Computed values

harmonic transition-state theory on r²SCAN+rVV10//rev-vdW-DF2 gives the reaction CH3CH(CH2)OH* → CH3C(CH2)OH* + H* on Ru(0001) (remark: the same calculation in rev-vdW-DF2 missed its lab check on barriers) a log10 of the forward rate constant in s⁻¹ (200 °C) of 10.1, a log10 of the forward rate constant in s⁻¹ (300 °C) of 10.6, a log10 of the forward rate constant in s⁻¹ (400 °C) of 10.9 and a log10 of the backward rate constant in s⁻¹ (300 °C, per site at unit coverages) of 5.1.

harmonic transition-state theory on RPBE//rev-vdW-DF2 predicts that H$_{2}$* + F* → HF* + H* on the Si-terminated IrSi(011) surface (b < a < c) has a log10 of the forward rate constant in s⁻¹ (200 °C, per site at unit coverages) of -6.3, a log10 of the forward rate constant in s⁻¹ (300 °C, per site at unit coverages) of -3.6, a log10 of the forward rate constant in s⁻¹ (400 °C, per site at unit coverages) of -1.7 and a log10 of the backward rate constant in s⁻¹ (300 °C, per site at unit coverages) of 7.5.

harmonic transition-state theory on rev-vdW-DF2 predicts that SiCl$_{3}$* dissociation to SiCl$_{2}$* + Cl* at the (110) surface of tungsten (remark: this method missed its lab check on barriers) has a log10 of the forward rate constant in s⁻¹ (200 °C) of 11.6, a log10 of the forward rate constant in s⁻¹ (300 °C) of 11.8, a log10 of the forward rate constant in s⁻¹ (400 °C) of 11.9 and a log10 of the backward rate constant in s⁻¹ (300 °C, per site at unit coverages) of 4.6.

harmonic transition-state theory on RPBE//rev-vdW-DF2 gives HF(a) + O(a) → OH(a) + F(a) on Mo(111) a log10 of the forward rate constant in s⁻¹ (200 °C, per site at unit coverages) of 10.4, a log10 of the forward rate constant in s⁻¹ (300 °C, per site at unit coverages) of 10.9 and a log10 of the forward rate constant in s⁻¹ (400 °C, per site at unit coverages) of 11.2.

harmonic transition-state theory on rev-vdW-DF2 gives CH$_{3}$CHC* dissociation to CH$_{2}$CHC* + H* on the Al$_{3}$Sc(111) surface exposing both Al and Sc (remark: this method missed its lab check on barriers) a log10 of the forward rate constant in s⁻¹ (200 °C) of 5.9, a log10 of the forward rate constant in s⁻¹ (300 °C) of 6.9, a log10 of the forward rate constant in s⁻¹ (400 °C) of 7.7 and a log10 of the backward rate constant in s⁻¹ (300 °C, per site at unit coverages) of 8.8.

harmonic transition-state theory on RPBE//rev-vdW-DF2 predicts that SiCl$_{3}$F_ads → SiCl$_{3}$_ads + F_ads on silicon-terminated NiSi$_{2}$(111) (remark: only an estimate, as no saddle converged; the reactant is unbound in this method, so this means little) has a log10 of the forward rate constant in s⁻¹ (200 °C) of 1.8, a log10 of the forward rate constant in s⁻¹ (300 °C) of 3.6 and a log10 of the forward rate constant in s⁻¹ (400 °C) of 4.8.

harmonic transition-state theory on rev-vdW-DF2 gives Mo(NH$_{2}$)(OH)* dissociation to MoO(NH$_{2}$)* and H* on the Mo/N termination of β-Mo$_{2}$N(001) (remark: this method missed its lab check on barriers; the program warned about an electronic state) a log10 of the forward rate constant in s⁻¹ (200 °C) of 6.6, a log10 of the forward rate constant in s⁻¹ (300 °C) of 7.8 and a log10 of the forward rate constant in s⁻¹ (400 °C) of 8.6.

harmonic transition-state theory on r²SCAN+rVV10//rev-vdW-DF2 predicts that the Ir(CH$_{2}$CHCH$_{2}$)$_{3}$* + O* → Ir(CH$_{2}$CHCH$_{2}$)$_{2}$* + CH$_{2}$CH(CH$_{2}$)O* step on the (111) surface of Ir (remark: the same calculation in rev-vdW-DF2 missed its lab check on barriers; only an estimate, as no saddle converged) has a log10 of the forward rate constant in s⁻¹ (200 °C, per site at unit coverages) of 7.2, a log10 of the forward rate constant in s⁻¹ (300 °C, per site at unit coverages) of 8.0, a log10 of the forward rate constant in s⁻¹ (400 °C, per site at unit coverages) of 8.6 and a log10 of the backward rate constant in s⁻¹ (300 °C, per site at unit coverages) of -17.1.

harmonic transition-state theory on r²SCAN+rVV10//rev-vdW-DF2 predicts that the reaction H2O* + O* → 2 OH* on Ni-terminated δ-Ni2Si(100) (axes b < a < c) (remark: the same calculation in rev-vdW-DF2 missed its lab check on barriers) has a log10 of the forward rate constant in s⁻¹ (200 °C, per site at unit coverages) of 7.6, a log10 of the forward rate constant in s⁻¹ (300 °C, per site at unit coverages) of 8.2, a log10 of the forward rate constant in s⁻¹ (400 °C, per site at unit coverages) of 8.7 and a log10 of the backward rate constant in s⁻¹ (300 °C, per site at unit coverages) of 5.8.

harmonic transition-state theory on r²SCAN+rVV10//rev-vdW-DF2 gives Ti(NH$_{3}$)I$_{3}$* dissociation to Ti(NH$_{2}$)I$_{3}$* + H* on the TiN(100) surface exposing both N and Ti (remark: the same calculation in rev-vdW-DF2 missed its lab check on barriers) a log10 of the forward rate constant in s⁻¹ (200 °C) of 8.1, a log10 of the forward rate constant in s⁻¹ (300 °C) of 8.8, a log10 of the forward rate constant in s⁻¹ (400 °C) of 9.3 and a log10 of the backward rate constant in s⁻¹ (300 °C, per site at unit coverages) of 2.8.

harmonic transition-state theory on RPBE//rev-vdW-DF2 gives the reaction Ta(C2H5)Cl4* → TaCl4* + C2H5* on Al-terminated Al3Ta(110) a log10 of the forward rate constant in s⁻¹ (200 °C) of 7.7, a log10 of the forward rate constant in s⁻¹ (300 °C) of 8.6 and a log10 of the forward rate constant in s⁻¹ (400 °C) of 9.2.

harmonic transition-state theory on optB88-vdW//rev-vdW-DF2 gives TaNCl$_{4}$* → TaCl$_{4}$* + N* on ε-TaN(10-11) (N-terminated) (remark: the same calculation in rev-vdW-DF2 missed its lab check on barriers; the barrier may be far too high, as the path may not begin at the reactant's lowest pose; only an estimate, as no saddle converged) a log10 of the forward rate constant in s⁻¹ (200 °C) of 5.4, a log10 of the forward rate constant in s⁻¹ (300 °C) of 6.5, a log10 of the forward rate constant in s⁻¹ (400 °C) of 7.3 and a log10 of the backward rate constant in s⁻¹ (300 °C, per site at unit coverages) of -0.7.

harmonic transition-state theory on rev-vdW-DF2 predicts that the elementary step *SiH$_{2}$F$_{2}$ → *SiH$_{2}$F + *F on the Si/Ti-terminated (131) facet of TiSi$_{2}$ (C54 structure, a < b < c) (remark: this method missed its lab check on barriers) has a log10 of the forward rate constant in s⁻¹ (200 °C) of 11.5, a log10 of the forward rate constant in s⁻¹ (300 °C) of 11.7, a log10 of the forward rate constant in s⁻¹ (400 °C) of 11.8, a log10 of the backward rate constant in s⁻¹ (300 °C, per site at unit coverages) of 3.0 and a log10 of the reaction probability per collision from the gas (300 °C) of 0.0.

harmonic transition-state theory on optB88-vdW//rev-vdW-DF2 gives the surface reaction cyclo[CH$_{2}$CH$_{2}$CH$_{2}$CH$_{2}$CH$_{2}$]* → cyclo[CH$_{2}$CH$_{2}$CH$_{2}$CH$_{2}$CH]* + H* over the Si-terminated (10-12) plane of TaSi$_{2}$ (remark: the same calculation in rev-vdW-DF2 missed its lab check on barriers; the barrier may be too low, as DFT didn't follow the whole path) a log10 of the forward rate constant in s⁻¹ (200 °C) of -0.7, a log10 of the forward rate constant in s⁻¹ (300 °C) of 1.4, a log10 of the forward rate constant in s⁻¹ (400 °C) of 3.0, a log10 of the backward rate constant in s⁻¹ (300 °C, per site at unit coverages) of 1.5 and a log10 of the reaction probability per collision from the gas (300 °C) of -9.8.

harmonic transition-state theory on rev-vdW-DF2 predicts that the reaction Al(CH3CH(CH2)CH3)2* + Ti(N(CH3)2)2Cl2* → Al(CH3CH(CH2)CH3)2Cl* + Ti(N(CH3)2)2Cl* on Al-terminated γ-TiAl(110) (remark: this method missed its lab check on barriers) has a log10 of the forward rate constant in s⁻¹ (200 °C, per site at unit coverages) of 7.3, a log10 of the forward rate constant in s⁻¹ (300 °C, per site at unit coverages) of 8.3, a log10 of the forward rate constant in s⁻¹ (400 °C, per site at unit coverages) of 9.1 and a log10 of the backward rate constant in s⁻¹ (300 °C, per site at unit coverages) of 7.8.

harmonic transition-state theory on RPBE//rev-vdW-DF2 gives HI* → H* + I* on Ru/Si-terminated CsCl-type RuSi(110) (remark: the saddle is mainly another motion than the bond's breaking) a log10 of the forward rate constant in s⁻¹ (200 °C) of 11.9, a log10 of the forward rate constant in s⁻¹ (300 °C) of 11.9, a log10 of the forward rate constant in s⁻¹ (400 °C) of 12.0, a log10 of the backward rate constant in s⁻¹ (300 °C, per site at unit coverages) of 2.1 and a log10 of the reaction probability per collision from the gas (300 °C) of -3.1.

harmonic transition-state theory on r²SCAN+rVV10//rev-vdW-DF2 gives BH$_{3}$* dissociation to BH$_{2}$* + H* at the (111) surface of copper (remark: the same calculation in rev-vdW-DF2 missed its lab check on barriers) a log10 of the forward rate constant in s⁻¹ (200 °C) of 6.9, a log10 of the forward rate constant in s⁻¹ (300 °C) of 8.0, a log10 of the forward rate constant in s⁻¹ (400 °C) of 8.8, a log10 of the backward rate constant in s⁻¹ (300 °C, per site at unit coverages) of 11.1 and a log10 of the reaction probability per collision from the gas (300 °C) of 0.0.

harmonic transition-state theory on r²SCAN+rVV10//rev-vdW-DF2 predicts that SiClF$_{2}$_ads → SiClF_ads + F_ads on silicon-terminated Mo$_{5}$Si$_{3}$(110) (remark: the same calculation in rev-vdW-DF2 missed its lab check on barriers) has a log10 of the forward rate constant in s⁻¹ (200 °C) of 6.4, a log10 of the forward rate constant in s⁻¹ (300 °C) of 7.6, a log10 of the forward rate constant in s⁻¹ (400 °C) of 8.4 and a log10 of the backward rate constant in s⁻¹ (300 °C, per site at unit coverages) of 8.3.

harmonic transition-state theory on r²SCAN+rVV10//rev-vdW-DF2 gives *BHOC(CF$_{3}$)(CHC(CF$_{3}$)(O)) dissociation to *hfac + *BH on Rh(111) (hfac: hexafluoroacetylacetonate) (remark: the same calculation in rev-vdW-DF2 missed its lab check on barriers; the slab's lower magnetic state isn't used) a log10 of the forward rate constant in s⁻¹ (200 °C) of -1.6, a log10 of the forward rate constant in s⁻¹ (300 °C) of 1.0, a log10 of the forward rate constant in s⁻¹ (400 °C) of 2.9 and a log10 of the backward rate constant in s⁻¹ (300 °C, per site at unit coverages) of 6.4.

harmonic transition-state theory on optB88-vdW//rev-vdW-DF2 predicts that the reaction CHNH* → HCN* + H* on Si-terminated hexagonal MoSi2(10-11) (remark: the same calculation in rev-vdW-DF2 missed its lab check on barriers) has a log10 of the forward rate constant in s⁻¹ (200 °C) of 0.6, a log10 of the forward rate constant in s⁻¹ (300 °C) of 2.8, a log10 of the forward rate constant in s⁻¹ (400 °C) of 4.4 and a log10 of the backward rate constant in s⁻¹ (300 °C, per site at unit coverages) of 2.0.

harmonic transition-state theory on optB88-vdW//rev-vdW-DF2 gives Al(CH$_{3}$CH(CH$_{2}$)CH$_{3}$)3* + NiCl$_{2}$* → Al(CH$_{3}$CH(CH$_{2}$)CH$_{3}$)3Cl* + NiCl* on the Al/Ni-terminated NiAl(110) surface (remark: the same calculation in rev-vdW-DF2 missed its lab check on barriers; DFT didn't follow the whole path) a log10 of the forward rate constant in s⁻¹ (200 °C, per site at unit coverages) of 6.6, a log10 of the forward rate constant in s⁻¹ (300 °C, per site at unit coverages) of 7.7, a log10 of the forward rate constant in s⁻¹ (400 °C, per site at unit coverages) of 8.4 and a log10 of the backward rate constant in s⁻¹ (300 °C, per site at unit coverages) of 8.8.

harmonic transition-state theory on RPBE//rev-vdW-DF2 gives Ti(C₂H₅)I₃(ads) → TiI₃(ads) + C₂H₅(ads) on Al₃Ti(110) with Al termination (remark: the saddle has no imaginary mode on a rigid slab) a log10 of the forward rate constant in s⁻¹ (200 °C) of 10.8, a log10 of the forward rate constant in s⁻¹ (300 °C) of 11.3, a log10 of the forward rate constant in s⁻¹ (400 °C) of 11.6 and a log10 of the backward rate constant in s⁻¹ (300 °C, per site at unit coverages) of 7.7.

harmonic transition-state theory on rev-vdW-DF2 predicts that the reaction HI* → H* + I* on Al/Rh-terminated RhAl(110) (remark: this method missed its lab check on barriers; the saddle is mainly another motion than the bond's breaking) has a log10 of the forward rate constant in s⁻¹ (200 °C) of 12.2, a log10 of the forward rate constant in s⁻¹ (300 °C) of 12.2, a log10 of the forward rate constant in s⁻¹ (400 °C) of 12.2, a log10 of the backward rate constant in s⁻¹ (300 °C, per site at unit coverages) of -3.5 and a log10 of the reaction probability per collision from the gas (300 °C) of 0.0.

harmonic transition-state theory on r²SCAN+rVV10//rev-vdW-DF2 predicts that the reaction RuHF4* → RuF4* + H* on Al-terminated RuAl(100) (remark: the same calculation in rev-vdW-DF2 missed its lab check on barriers) has a log10 of the forward rate constant in s⁻¹ (200 °C) of 8.2, a log10 of the forward rate constant in s⁻¹ (300 °C) of 9.0, a log10 of the forward rate constant in s⁻¹ (400 °C) of 9.6 and a log10 of the backward rate constant in s⁻¹ (300 °C, per site at unit coverages) of 7.3.